Calculated properties

At the r²SCAN level, amorphous HfO2 with one added Mg atom (q = +2, ensemble mean over amorphous models, lowest-energy site in each) (remark: this method missed its lab check; a learned potential made the glass) shows a nearest-neighbor distance of Mg of 1.95 angstrom.
According to DD-PBE0 on HSE06 geometries, Al-site Li next to Al-site Ti in wurtzite AlN (charge +1, spin 1, about C1 symmetry, nucleus: Al with 4 N at 1.87 to 1.90 Å, 3.18 Å from the atom with the most spin) (remark: the ground state is unsure; the isotropic part lacks core polarization) has an isotropic component of the aluminum-27 hyperfine interaction of -13.4 MHz and an axial part b of the aluminum-27 hyperfine interaction (A∥ = A_iso + 2b) of 0.54 MHz.
At the r²SCAN level, C in an interstitial site at the commensurate IrAl(110)/low-quartz SiO2(0001) interface with O termination on the SiO2 side (A = 1.27 nm² per solute, coincidence lattice of 10:6 surface meshes, azimuthal rotation 0°, SiO2 strained by 1.4% and -0.6%) (remark: not checked against measurements; an idealized interface, with no sites tried inside the SiO2; the partner has distorted; the host has moments that may be an artifact) shows an E_seg,min (bulk interstitial reference in IrAl, negative = bound) of -4.97 eV.
At the r²SCAN level, grain-boundary Ni in fcc Cu (Σ27 symmetric tilt, (115) plane, [1-10] axis) (one solute per 1.00 nm² of boundary area) (remark: only its sign was checked against measurements) shows a Rice-Wang strengthening energy per solute atom (positive = strengthening, negative = embrittling), solute in its most stable site on either fracture surface of 0.03 eV and a ΔW_sep per unit area with the solute on its preferred fracture surface, at the most stable site of 0.00 J/m^2.
According to LAK with a full core hole on r2SCAN geometries, an O atom (neighbours Ga at 1.90 Å (which has 4 O), Ga at 1.95 Å (4 O), Zn at 2.11 Å (4 O), In at 2.27 Å (6 O)) in low-density amorphous InGaZnO4 (5.24 g/cm³) (defect-free quenched configuration #6, spectral broadening 1 eV, measured ZnO peak used as the energy calibration standard) (remark: not checked against measurements; a learned potential made the glass) has a σ_peak of the O K-edge absorption (single peak) of 1.38 Mb.
According to PBEsol, a single Au adatom on bare wurtzite ZnO(10-10) (remark: the same calculation in r2SCAN+rVV10 missed its lab check on metal adatoms) has an atomic adsorption energy with respect to the isolated atom (negative means binding) of -1.531 eV.
According to HSE06, N-site C next to a N-on-O antisite defect in sinoite (Si2N2O) (charge +1, spin 1/2, about C1 symmetry, nucleus: O with 2 Si at 1.61 to 1.62 Å, 4.95 Å from the atom with the most spin) has a Fermi contact hyperfine coupling a_iso of ¹⁷O of -1.13 MHz, an anisotropic ¹⁷O hyperfine coupling constant b (A∥ = a + 2b) of -0.20 MHz, an e²qQ/h for ¹⁷O of -5.30 MHz, a η of 0.02, a local spin population from Voronoi analysis of 0.001 electrons and a p-orbital spin population in the atom's PAW sphere of 0.001 electrons.
At the level of a mean-field microkinetic model on r2SCAN+rVV10//rev-vdW-DF2 (worse than guessing on published processes), thermal ALD of CuAl2 on Al/Cu-terminated θ-CuAl2(101) from [Cu(iPr-amd)]2, then Al(CH3CH(CH2)CH3)3 (doses: 10 Pa for 2 s then 100 Pa for 10 s, with 5 s purges, iPr-amd: N,N'-diisopropylacetamidinate) (remark: this model missed its lab check; growth from the precursor alone may be false; the precursor already loosens a ligand as it lands; the model has no sink for the precursor's carbon, so any that stays limits growth; saturation is unsure, as dense layers rebuild the surface; unlimited, CVD-like growth from an endless supply of gas, off the film's composition, with solid C favoured; the amount may depend on the film's assumed reach; the co-reactant alone keeps depositing its own metal) shows a net Al atom uptake per ALD cycle at 400 °C of 290000 atoms/nm² and a net Cu atom uptake per ALD cycle at 400 °C of 5100 atoms/nm².
At the PW6B95-D3(BJ)//ωB97X-D3(BJ) level, the gas-phase abstraction Sc(Me-amd)3 + H → Sc(CH3NC(CH2)NCH3)(Me-amd)2 + H2 (Me-amd: N,N'-dimethylacetamidinate) (remark: the same calculation in ωB97M-V missed its lab check on transition metals' reaction enthalpies) shows a ΔH_rxn at 298 K of -32.1 kJ mol⁻¹.
At the ωB97M-V//ωB97X-D3(BJ) level, the gas-phase protolysis TiCp(OH)Cl2 + H2O → TiCp(OH)2Cl + HCl shows an Eckart-barrier tunneling enhancement factor at the highest saddle point at 100 °C of 1, an Eckart-barrier tunneling enhancement factor at the highest saddle point at 200 °C of 1, an Eckart-barrier tunneling enhancement factor at the highest saddle point at 300 °C of 1 and an Eckart-barrier tunneling enhancement factor at the highest saddle point at 400 °C of 1.
According to binary-encounter-Bethe (BEB) theory on G0W0 levels//ωB97X-D3(BJ), gaseous TaCl5(PH3) (name: pentachloro(phosphine)tantalum) (remark: not checked against measurements) has an electron-impact ionisation rate coefficient for Maxwellian electrons at kT = 2 eV of 5.5e-16 m³/s, an electron-impact ionisation rate coefficient for Maxwellian electrons at kT = 3 eV of 5.3e-15 m³/s, an electron-impact ionisation rate coefficient for Maxwellian electrons at kT = 5 eV of 3.7e-14 m³/s and an electron-impact ionisation rate coefficient for Maxwellian electrons at kT = 10 eV of 2e-13 m³/s.
According to PBE0-D3(BJ)/SMD//B3LYP-D4, the aqueous cleavage of the Si-O bond of SiH(SiH3)2-OH (a cluster model of silicon) by acid hydrolysis with H3O⁺ (3 added explicit waters, c(etchant) = 1 mol/L, along the associative path) (remark: this method missed its lab check; probably too high, as the hydronium must stay beside the bond) has a Gibbs free energy of association of the separated reactants into the reactant complex at 25 °C of 22.8 kJ mol⁻¹, a Gibbs energy of activation for TS1 measured from the separated reactants (Si-O formation and H transfer, 25 °C) of 56.0 kJ mol⁻¹, a ΔG(separated reactants → intermediate adduct) at 25 °C of 47.9 kJ mol⁻¹, a ΔG(TS2, Si–O cleavage + H transfer) vs. separated reactants at 25 °C of 55.5 kJ mol⁻¹ and a Gibbs free energy of the product complex relative to the separated reactants at 25 °C of 24.4 kJ mol⁻¹.
According to r2SCAN+rVV10//rev-vdW-DF2, Al(CH3)3* on Al-terminated Al3Ta(110) precovered by CH3O* at 8.6 nm⁻² (1.4 nm² surface supercell) (remark: the same calculation in rev-vdW-DF2 missed its lab check on clean surfaces; an adsorbed state may be short-lived; the layer has a lower arrangement that the search missed; it binds differently on the clean surface) has a shift in adsorption energy vs. the clean surface (positive if weaker) of 0.88 eV.
According to transition-state theory with Eckart tunneling on r2SCAN-D4//ωB97X-D3(BJ), the gas-phase reaction Nb(N(CH3)2)5 + Si2H6 → NbH(N(CH3)2)4 + CH3N(CH3)SiH2SiH3 (remark: not checked against measurements) has a log₁₀[k∞(100 °C)/(cm³ molec⁻¹ s⁻¹)] of -24.0, a log₁₀[k∞(200 °C)/(cm³ molec⁻¹ s⁻¹)] of -22.4, a log₁₀[k∞(300 °C)/(cm³ molec⁻¹ s⁻¹)] of -21.3 and a log₁₀[k∞(400 °C)/(cm³ molec⁻¹ s⁻¹)] of -20.5.
According to ωB97M(2) with measured sublimation enthalpies and rev-vdW-DF2's formation energy of the solid, the reaction 5 MoH2Cp2(g) + 3/2 Si2H6(g) → Mo5Si3(s) + 10 CpH(g) + 9/2 H2(g) (remark: the same calculation in ωB97M-V missed its lab check) has a 298 K reaction enthalpy of -2.53 eV.
According to r²SCAN, Pt at the Σ3 (111)[1-10] symmetric tilt grain boundary in bcc Mo (one solute atom per 0.69 nm²) (remark: only its sign was checked against measurements) has a Rice-Wang strengthening energy per solute atom (positive = strengthening, negative = embrittling), solute in its most stable site on either fracture surface of 0.11 eV and a ΔW_sep per unit area with the solute on its preferred fracture surface, at the most stable site of 0.03 J/m^2.